Simulation summary

Compound & Space group & System & Functional & Remark & Result \\
\hline
Na₂LiRhCl₆ & R3, #146 & - & r2SCAN & - & lattice constant a 6.436 angstrom; c 19.78 angstrom \\
Zr2Mo3Si4 & P21/c & neutral Zr vacancy, 36-atom cell, from the pure elements & PET-OMAD-S (machine-learned potential) & - & energy of formation 3.41 eV \\
SrCd₆Zn₄ & P-6m2, #187 & - & PET-OMat-S (machine-learned potential) & - & bulk modulus B 46 GPa \\
CuZnAs & F-43m, #216 & - & MS-PBEl & doubtful: it includes the strain energy of another functional's geometry & heat of formation -0.05 eV per atom \\
Mn₂TiSe₄ & Cm, #8 & (010) surface plane, film thickness 3.5 Å & HISS & doubtful: it includes the strain energy of another functional's geometry & specific surface energy 0.11 J m⁻² \\
Hf₅Si₃ & P6₃/mcm, #193 & aluminum replacing hafnium (8-fold site), sublattice concentration 1/20 & PBEsol & - & substitutional energy 1.13 eV \\
Ir₂RhGa₄ & I4/mmm, #139 & cobalt replacing rhodium, sublattice concentration 1/4 & BEEF-vdW & - & average DOS within approximately ±0.4 eV of the Fermi level 0.451 states/eV per atom \\
Nb₃CrAl₂C₂ & P3m1, #156 & zinc replacing aluminum (15-fold site), sublattice concentration 1/8 & r2SCAN+SOC & - & substitutional energy 0.56 eV \\
InSiTe₃ & P-31m, #162 & erbium replacing indium, sublattice concentration 1/6 & HISS & - & net magnetic moment of the simulation cell (spin only) 3 μB; maximum atom-resolved spin moment 2.998 μB \\
Zr4GaPN2 & P-6m2 & (11-20) surface, 6.6 Å film & HSE06 & doubtful: it includes the strain energy of another functional's geometry & specific surface energy 1.90 J m⁻² \\
Be₂HgZn₃S₆ & C2, #5 & - & PBEsol & - & transverse elastic wave velocity in the polycrystal 2.859 km/s; Debye temperature from elastic constants 361.4 K \\
Sr₂RuFeO₆ & C2/m, #12 & neutral ruthenium vacancy, 40-atom cell, chemical potentials of the pure elements & PBEsol & - & energy of formation 2.47 eV \\
Mg₂OS & Pmmn, #59 & neutral sulfur self-interstitial, 32-atom cell, chemical potentials of the pure elements & OFR2 & doubtful: it includes the strain energy of another functional's geometry & energy of formation 2.20 eV \\
Ti₂RuAu & P4/mmm, #123 & tantalum replacing titanium, sublattice concentration 1/16 & HISS & - & average DOS within approximately ±0.4 eV of the Fermi level 0.477 states/eV per atom \\
SnW₂MoS₈ & P-6m2, #187 & - & rVV10 & - & average DOS within approximately ±0.4 eV of the Fermi level 0.089 states/eV per atom \\
Ti2SbS & R3m & neutral Sb interstitial, 52-atom cell, from the pure elements & SevenNet-0 (machine-learned potential) & - & energy of formation 3.10 eV \\